When B2 RuAl [Pm-3m] is calculated with r²SCAN, the electronic density of states near the Fermi level (within about 0.2 eV) is 0.732 states/eV per atom and the mean magnitude of the group velocity on the Fermi surface is 5.963 10⁵ m/s.

When ScVAl2 [Pmmm] is calculated with PBEsol, the V/N is 16 A^3/atom.

When fluorine replacing oxygen (4-fold site) in Ba2LaNbO6 [C2/m] (F doping level: 16.7%) is calculated with PBE (remark: doubtful), the largest on-site spin moment is 0.376 μ_B.

We ran LDA on ordered MgCl1.5Br0.5(11-20) surface [P-6m2] (8.6-Å-thick slab) and found that its valence band maximum below the vacuum level is 6.7 eV.

When ordered Hf0.5Zr0.5V2H4 [I-4] is calculated with PBE, the electronic density of states near the Fermi level (within about 0.4 eV) is 0.502 states/eV per atom and the excess enthalpy over a mechanical mixture of I41/a HfV2H4 and I41/a ZrV2H4 is -0.435 meV atom⁻¹.

When the (010) surface of WMo [Cmmm] (11.3 Å film) is calculated with PBE, the average nearest-neighbour interatomic distance is 2.689 Å, the film thickness measured between the outermost atomic centers is 8.827 Å and the separation of the closest pair of atoms is 2.675 Å.

When Ni3Sn2Bi2 [C2/m] is calculated with PBEsol, the electronic density of states near the Fermi level (within about 0.2 eV) is 0.452 states/eV per atom, the Hill shear modulus is 39.62 GPa and the Young's modulus E in the Hill approximation is 105.0 GPa.

When the (11-20) surface of SrCdF4 [R-3m] (4.0 Å film) is calculated with LDA, the surface energy σ is 0.7 J m⁻².

We ran r2SCAN+rVV10 on a two-dimensional (2D) nanosheet of Sb2Te3 [R-3m] (2-layer) and found that its CBM depth below vacuum is 4.2 eV.

When the (11-20) surface of Ge4Si3C [R3m] (3.7 Å film) is calculated with PET-OMat-S (machine-learned potential), the surface energy σ is 0.6 J m⁻².

We ran r²SCAN on orthorhombic GdScO3 and found that its largest on-site spin moment is 6.854 μ_B.

We ran PBE on a neutral mercury antisite on the tellurium site (next to 3 Cd and 1 Hg) in ordered Cd0.5Hg0.5Te [R3m] (supercell size: 28 atoms, reference: pure elements) and found that its energy of formation is 1.8 eV.

We ran PET-OMat-S (machine-learned potential) on a neutral vacancy on the lead sublattice (next to 4 Ge) in PbSiGe2 [P3m1] (supercell size: 32 atoms, reference: pure elements) and found that its energy of formation is 0.7 eV.

We ran PBE on copper replacing iron (next to 8 Co and 4 Pt) in Fe2Co3Pt3 [P-4m2] (Cu doping level: 12.5%) and found that its electronic density of states near the Fermi level (within about 0.4 eV) is 0.923 states/eV per atom, its spin polarisation of the electronic states near the Fermi level is -47.33 %, its M_tot per cell is 45 μ_B and its largest on-site spin moment is 2.958 μ_B.

When a neutral Mo vacancy (next to 5 Se and 1 Te) in W2Mo2Se7Te [Pm] (24-atom cell) is calculated with PBE0, the calculated energy gap between occupied and unoccupied states is 0.711 eV.

We ran PBEsol on YSc2GaN4 [R3m] and found that its V/N is 11 A^3/atom.

When the (001) surface of SrMgO2 [Pnma] (5.7 Å film) is calculated with r²SCAN, the valence band maximum below the vacuum level is 5.4 eV.

When rock-salt ZrN(001) surface (20.5-Å-thick slab) is calculated with PBE+rVV10L, the electronic density of states near the Fermi level (within about 0.2 eV) is 0.348 states/eV per atom.

We ran PBEsol on Zn substituting for Ga in GaAl7 [Cmmm] (1 in 4) and found that its lattice parameter a is 8.109 Å, its unit cell dimension b is 11.30 Å, its c is 2.832 Å, its average of the 12 shortest interatomic distances from the doping site is 2.830 Å and its relative change in mean atomic volume is -0.415 %.

When MnP-type PdSi(010) surface [Pnma] (6.9-Å-thick slab) is calculated with r²SCAN, the E_vac − EF is 4.7 eV.

When the (001) surface of rock-salt InN [Fm-3m] (7.1 Å film) is calculated with RPBE, the surface energy σ is 0.7 J m⁻².

We ran PBE on zinc-blende GaN(110) surface [F-43m] (6.4-Å-thick slab) (remark: doubtful: it includes the strain energy of another functional's geometry) and found that its surface energy σ is 1.9 J m⁻².

We ran PBE+D3(BJ) on BiScSTe2 [R3m] (remark: doubtful: the gap is so narrow that the bands may be inverted) and found that its reciprocal of the direction-averaged inverse hole effective mass is 0.130 m0.

We ran PBE on NbO(110) surface [Pm-3m] (4.0-Å-thick slab) and found that its electronic density of states near the Fermi level (within about 0.2 eV) is 0.831 states/eV per atom.